the gas-phase reaction TiCp2H2 → TiCp2H + H by a collision-limit estimate on ωB97M(2)//PBE0-D3(BJ) (remark: not checked against measurements) → log10 of an upper bound on the high-pressure rate constant in s⁻¹ at 200 °C -9.0, log10 of an upper bound on the high-pressure rate constant in s⁻¹ at 300 °C -4.5, log10 of an upper bound on the high-pressure rate constant in s⁻¹ at 400 °C -1.4
HfO₂/SiO₂ gate stack on Si(001), model's 22 O atoms bonded to two Si in the amorphous SiO2 on the channel's lower face in a stack by PBEsol on HSE06 geometries (remark: atoms' shifts narrowly missed their lab check; one small model of the interface; includes this model's interface dipole) → mean ΔEB(O 1s) (initial state, relative to mean EB inside amorphous SiO₂ on the channel top surface) 0.05 eV, minimum initial-state ΔBE(O 1s) vs. the interior average of the amorphous SiO₂ on top of the channel -0.59 eV, initial-state shift of the oxygen 1s binding energy (highest value, relative to the mean inside the amorphous SiO₂ on the channel's upper face) 0.71 eV
gas-phase reaction ZnMe(O2CH) → ZnMe + O2CH by PBE0-D3(BJ) → reactant Zn-O distance to the leaving group 2.051 Å, total bond order to the leaving ligand (Wiberg-Mayer analysis) 0.34, q_Bader(LG), reactant (LG = leaving group) -0.71 e, bond snapping energy (electronic, unrelaxed fragments) 461 kJ/mol
amorphous In₂O₃ (a-In₂O₃), In atom (bonded to 6 O at 2.07 to 2.40 Å), defect-free, quenched sample 2 by HSE06 on r²SCAN geometries (remark: such values missed their lab check, which had only other elements; a learned potential made the glass; the sign means little, as η is near 1) → ¹¹⁵In quadrupole coupling C_Q (eQV_zz/h) 168 MHz
clean W(110), reaction MoO2Cl2 → MoO2Cl2* (between the inhibitors) at a full inhibitor layer of butylphosphonic acid (bound by BuPO3H2 → PC4H10O3* + ½ H2; 5.4 per nm²), less one molecule per cell,, 1.48 nm² cell, gas at 10 Pa by transition-state theory on rev-vdW-DF2//r²SCAN+rVV10 (remark: not checked against measurements; from a constrained structure, not a true saddle; the adsorbed precursor is ionized, so this holds only at about one per cell; the inhibitors move aside, over an unknown barrier; the reference layer relaxed to a lower form; the top may be a constrained point on the way into the layer; with estimated vibrations) → log10 of the rate constant from the adsorbed state in s⁻¹ at 400 °C 6.1
gaseous AlBr2I, name: dibromoiodoaluminium by PBE0-D3(BJ)//ωB97X-D3(BJ) → vertical ionization potential 9.84 eV, adiabatic IP 9.67 eV
substrate-free ultrathin film of anatase-type TiO₂ (parent space group I41/amd, (001) orientation, 5 cation layers), bare by r²SCAN on r²SCAN+rVV10 geometries (remark: not checked against measurements; these methods wrongly put other TiO2 phases below rutile) → ΔE vs. bulk rutile (P42/mnm) 375.8 meV per cation, bulk energy difference ΔE (parent crystal minus P42/mnm rutile) -42.5 meV per cation
densified non-crystalline SiO₂, one CO molecule, at one cell's lowest site, centred 2.56 Å from the nearest atom of the undisturbed glass, closest contact C to O 2.69 Å, at rest by r²SCAN+rVV10 (remark: the glass is a bond-switching model) → highest harmonic frequency of the guest (host atoms fixed) 2180 cm⁻¹, 2nd highest harmonic frequency of the guest (host atoms fixed) 240 cm⁻¹, 3rd highest harmonic frequency of the guest (host atoms fixed) 210 cm⁻¹, 4th highest guest harmonic frequency in the frozen-host approximation 180 cm⁻¹, 5th highest guest harmonic frequency in the frozen-host approximation 150 cm⁻¹, 6th highest guest harmonic frequency in the frozen-host approximation 80 cm⁻¹
clean Mo(110), F atom (bonded to Si, and to Mo of the surface; one of 3 alike) of intact adsorbed SiF4, coverage 0.89 per nm² by RPBE ΔSCF on r²SCAN+rVV10 geometries (remark: not checked against measurements; at best metastable, as a reacted form is lower) → F 1s BE shift (after adding the work function of the surface without adsorbates, reference: F attached to Si in SiF₄ vapor) -4.79 eV
RhCl(PF₃)* → RhCl* + PF₃* on Rh(111) by RPBE//rev-vdW-DF2 → barrier height from the adsorbed reactant to the transition state 0.53 eV
AlF₂I on the mixed aluminum/cobalt-terminated CoAl (110) surface by r²SCAN+rVV10//rev-vdW-DF2 (remark: the same calculation in rev-vdW-DF2 missed its lab check on binding energies; a pose with a barely broken bond is lower; some starts fell apart, so it may be short-lived; the slab's lower magnetic state isn't used) → harmonic ΔG_ads at 200 °C, 10 Pa -0.71 eV, harmonic ΔG_ads at 300 °C, 10 Pa -0.43 eV, harmonic ΔG_ads at 400 °C, 10 Pa -0.16 eV
bond-breaking step O₃* → O₂* + O* on oxygen-precovered ruthenium (0001), 9.8 O nm⁻², 1.02 nm² cell by harmonic transition-state theory on optB88-vdW//rev-vdW-DF2 (remark: the same calculation in rev-vdW-DF2 missed its lab check on clean surfaces' barriers; no saddle was found on the path) → log10 of the reverse reaction rate per site in s⁻¹ at unit coverages and 300 °C -5.1, log₁₀ of the reaction probability per gas-surface collision at 300 °C, without blocking by the layer 0.0
fragmentation of gaseous CHFClI⁺ to CFClI⁺ and a neutral H atom by ωB97M-V//ωB97X-D3(BJ) (remark: not checked against measurements) → dissociation energy D_0 2.06 eV
CF₂C(O)CHC(CF₃)O/Cu(111) by RPBE//rev-vdW-DF2 (remark: the same calculation in rev-vdW-DF2 missed its lab check) → ΔEf [H₂O(g)/CH₄(g)/HF(g)/H₂(g) reference] 12.66 eV
F-modified α-Al₂O₃(0001) with 15.3 nm⁻² bridge-bonded F, after 2:1 F-for-O substitution of 4.4 O nm⁻², 1.37 nm² cell by r²SCAN+rVV10 (remark: a rebuilt layer, which a real surface needn't reach; from a provisional projection) → ICOHP(F-Al), mean for added F bonded to 2 Al -5.12 eV, average F–Al ICOBI of added F atoms coordinated to 2 Al 0.37
amorphous In-Ga oxide (In:Ga = 3:1), In atom (neighbours O at 2.05, 2.06, 2.28, 2.34 and 2.55 Å; H at 1.88 Å; nearest metal In at 3.19 Å; 1.8 Å from the defect) at an O vacancy holding two H (charge +2; as one H on metal and a hydroxyl; the missing O was bonded to 3 In; nearest metals In at 1.8 Å, In at 2.2 Å, In at 2.3 Å, In at 3.7 Å and In at 3.7 Å) by HSE06 ΔSCF on r²SCAN geometries (remark: not checked against measurements; a learned potential made the glass; without the cell's charged background, about 0.2 eV higher per unit of positive charge) → In 3d XPS binding energy shift vs. the mean over In atoms in the defect-free film 0.49 eV
SiF₂N(CH₃)₂* -> SiFN(CH₃)₂* + F* on PtSi(011) with Si termination, in the b < a < c setting by harmonic transition-state theory on RPBE//rev-vdW-DF2 → log10 of the rate constant of the forward reaction in s⁻¹ at 200 °C 3.2, log10 of the rate constant of the forward reaction in s⁻¹ at 300 °C 4.9, log10 of the rate constant of the forward reaction in s⁻¹ at 400 °C 6.2, log10 of the reverse reaction rate per site in s⁻¹ at unit coverages and 300 °C 4.4
aqueous [In(C2H5O7P2)(OH)(H2O)3]⁻, octahedral, singlet, ligand bound by 2 phosphoryl O, protonated at alcohol O and phosphoryl O; ligand, in any protonation state: 1-hydroxyethane-1,1-diphosphonate by ωB97M-V/SMD//B3LYP-D4 with no outer waters → highest occupied orbital eigenvalue εH -9.473 eV, lowest unoccupied MO energy (orbital may be spatially diffuse) 0.328 eV, continuum solvation energy -381.7 kJ/mol, dipole moment about the center of mass 14.38 D
polar orthorhombic (Pca21) Hf₀.₇₅Zr₀.₂₅O₂ with Sc on 6.25% of the cation sites and compensating vacancies on 1.56% of the O sites, stress-free, one quasi-random Hf23Zr7Sc2O63 cell by r²SCAN+rVV10 (remark: not checked against measurements) → a-axis lattice parameter 5.232 Å, b-axis lattice constant 5.029 Å, unit-cell dimension along the c axis 5.064 Å
RuAl (Pm3̄m), in tension along [110], other stresses relaxed by DFT (r2SCAN) (remark: run without spin, though a magnetic state lies lower at the highest stress; past the first instability in r2SCAN) → tensile stress (true) at 32.5% extension 37.5 GPa
bare (110) face of NiAl, reaction aniline → C6H6N* + H* (by C-H scission), 0.92 nm² cell, gas at 10 Pa by transition-state theory on r²SCAN+rVV10 (remark: this method missed its lab check on sticking probabilities; assumes that the H is carried off; with estimated vibrations) → log10 of the site-normalized net reaction rate in s⁻¹ at 150 °C, with competing channels neglected -0.8, log10 of the site-normalized net reaction rate in s⁻¹ at 250 °C, with competing channels neglected -0.8, log10 of the site-normalized net reaction rate in s⁻¹ at 350 °C, with competing channels neglected -0.8, log10 of the site-normalized net reaction rate in s⁻¹ at 450 °C, with competing channels neglected -0.7
ZnInGaO4 (R3m), V on In's site, ordered model, charge +2, no free-carrier scattering, 1e20 defects/cm³ by HSE06 (partly with r²SCAN force constants) + T-matrix and Boltzmann transport (remark: the same calculation in r2SCAN missed its lab check on dopants that give free carriers; the defect's scattering is probably a little low; the change in the bonds probably reaches beyond the atoms calculated; the real, disordered material conducts heat much less well) → mode-averaged phonon-defect scattering rate at ν = 0.5 THz 0.081 ns⁻¹, mode-averaged phonon-defect scattering rate at ν = 1 THz 1.1 ns⁻¹, mode-averaged phonon-defect scattering rate at ν = 1.5 THz 5.7 ns⁻¹, mode-averaged phonon-defect scattering rate at ν = 2 THz 16 ns⁻¹, mode-averaged phonon-defect scattering rate at ν = 3 THz 99 ns⁻¹, mode-averaged phonon-defect scattering rate at ν = 4 THz 110 ns⁻¹
Si(100)-(2×1), with one Cl on each dimer atom, one impact of a neutral 25 eV Ar atom, incident along the normal, aimed at a point 0.1 Å from the highest Si atom, on a line that passes 0.75 Å from Cl 1.9 Å above the top and 0.10 Å from Si at the top, slab at 0 K, depths below the host's highest atom, negative above it by r²SCAN molecular dynamics (remark: one trajectory, not a mean) → projectile depth d(t = 41.7 fs) -2.52 Å, projectile depth d(t = 59.5 fs) -2.17 Å, projectile depth d(t = 137.3 fs) -1.90 Å, projectile depth d(t = 179.3 fs) -2.07 Å, projectile depth d(t = 221.3 fs) -2.48 Å, projectile depth d(t = 305.3 fs) -3.67 Å
bare TiN(100), reaction [C2H3O2]* + Ru(PhEt)(Et-chd) → [C2H3O2]Ru(PhEt)* + Et-chd (Ru(PhEt)(Et-chd) = (1-ethyl-1,4-cyclohexadiene)(ethylbenzene)ruthenium) at a full inhibitor layer of acetic acid (bound by AcOH → C2H3O2* + ½ H2; 5.6 per nm²), 1.78 nm² cell, gas at 10 Pa by transition-state theory on optB88-vdW//r²SCAN+rVV10 (remark: not checked against measurements; from a constrained structure, not a true saddle; its electronic state is in doubt; the final products' energy is unknown; with estimated vibrations) → log10 of the site-normalized net reaction rate in s⁻¹ at 150 °C, with competing channels neglected -54.0, log10 of the site-normalized net reaction rate in s⁻¹ at 250 °C, with competing channels neglected -44.0, log10 of the site-normalized net reaction rate in s⁻¹ at 350 °C, with competing channels neglected -37.1